* H-covered Si(111) (one H on each first-layer Si) after incorporating 0.9 HCl units per nm² of surface, recoil ejection of SiCl from the surface, kick along the outward normal to the group SiCl as a whole, which has 3 Si-Si bonds to the surface and whose Si lies 2.24 Å below the highest atom, 1.15 nm² cell at 0 K, one trajectory after a recoil of 9.623 eV: r²SCAN molecular dynamics net restoring force F acting on the recoiling SiCl at 9.68 fs 3.42 eV/Å, net restoring force F acting on the recoiling SiCl at 20.16 fs 4.83 eV/Å, net restoring force F acting on the recoiling SiCl at 33.91 fs 3.95 eV/Å, net restoring force F acting on the recoiling SiCl at 49.29 fs 2.19 eV/Å, net restoring force F acting on the recoiling SiCl at 69.09 fs 1.85 eV/Å, net restoring force F acting on the recoiling SiCl at 93.29 fs 0.80 eV/Å